{"formula": "Cu2HgSSe3Si", "sg": "Cm", "xc": "HSE06", "formation energy [eV/atom]": -0.45}
{"formula": "Mo2SSe2Te", "sg": "Pmn21", "xc": "HSE06", "calculated widest gap near the Fermi level [eV]": 0.813, "calculated gap between filled and empty levels [eV]": 0.813}
{"formula": "Ba2BiSbZn", "sg": "Cmc21", "xc": "HSE06", "formation energy [eV/atom]": -0.93}
{"formula": "Ba5Ga5Si", "sg": "P-6m2", "case": "substitutional Sn on the Si site (Sn_Si), sublattice concentration 1/4", "xc": "HSE06", "substitution energy [eV]": -1.20}
{"formula": "Zr2Ru12Si7", "sg": "P-6", "case": "Hf substituting for Zr (18-fold site), 1 in 4", "xc": "r2SCAN", "substitution energy [eV]": 0.33}
{"formula": "NbRh2Zn (100)", "sg": "I4/mmm", "case": "4.0 Å thick film", "xc": "r2SCAN", "calculated band gap [eV]": 0.00}
{"formula": "AgAl6", "sg": "R-3m", "xc": "LDA", "density of states within about 0.2 eV of the Fermi level [states/eV per atom]": 0.370}
{"formula": "ordered Sr0.5Ca0.5Se2", "sg": "P4/nbm", "xc": "r2SCAN", "formation energy [eV/atom]": -1.52}
{"formula": "ordered Sn0.75Ge0.25O2", "sg": "C222", "xc": "SCAN+rVV10", "calculated widest gap near the Fermi level [eV]": 2.038, "calculated gap between filled and empty levels [eV]": 2.038}
{"formula": "CaMgP2Te6", "sg": "R3", "xc": "MACE-MPA-0+D3(BJ) (machine-learned potential)", "volume [Å³/atom]": 29.9}
{"formula": "CN4Ti3V2", "sg": "I4mm", "case": "neutral missing vanadium atom (Va_V) (next to 6 N), relative to the pure elements, supercell of 50 atoms", "xc": "optB88-vdW", "remark": "doubtful: it includes the strain energy of another functional's geometry", "formation energy [eV]": 1.44}
{"formula": "Cs8SeCl5Br2", "sg": "P2/m", "case": "far pair", "xc": "PET-OMat-S (machine-learned potential)", "interaction energy of the pair (negative for attraction) [eV]": 0.536}